Computed values

| compound | system | method | remark | isotropic part of the ¹¹⁵In hyperfine tensor [MHz] | smallest-magnitude principal value of the ¹¹⁵In hyperfine tensor [MHz] | middle eigenvalue of the In-115 hyperfine matrix (ordered by magnitude) [MHz] | largest-magnitude principal value of the ¹¹⁵In hyperfine tensor [MHz] |
|---|---|---|---|---|---|---|---|
| low-density a-InGaZnO4 (ρ = 5.53 g/cm³) | In atom (neighbours O at 2.09, 2.15, 2.21 and 2.32 Å; nearest metal Ga at 3.00 Å; 2.01 Å from the defect) with the most spin in its sphere at an O vacancy (charge +1; the missing O was bonded to 2 In and 1 Ga; nearest metals In at 2.0 Å, In at 2.2 Å, Ga at 2.8 Å, Zn at 3.8 Å and Zn at 4.0 Å) | LAK on r²SCAN geometries | not checked against measurements; a learned potential made the glass; the isotropic part lacks core polarization; this form is never the stable one in HSE06 | 3490 | 3403 | 3409 | 3657 |